According to r²SCAN on PBEsol geometries, randomly placed Ti atoms on Al sites in Al3Ti (I4/mmm) (D022 structure, 6.2 per 100 lattice sites, or 8% of the Al sites, begun with parallel moments) (remark: this functional tends to overestimate metals' moments; relaxed without spin) has a mean absolute value of the on-site magnetic moments m_i of 0.04 μ_B and a highest absolute value of the atom-resolved magnetic moments m_i of 0.55 μ_B.

According to LDA on PBEsol geometries, antisite disorder in CoSi (P213) (long-range order parameter 0.75, where 1 is ordered and 0 random, begun with parallel moments) has a mean absolute value of the on-site magnetic moments m_i of 0.06 μ_B and a highest absolute value of the atom-resolved magnetic moments m_i of 1.16 μ_B.

According to LDA on PBEsol geometries, Al randomly substituted for Co in CoAl intermetallic (No. 221) (11.8 per 100 lattice sites, or 24% of the Co sites, begun with parallel moments) has a mean absolute value of the on-site magnetic moments m_i of 0.03 μ_B and a highest absolute value of the atom-resolved magnetic moments m_i of 0.29 μ_B.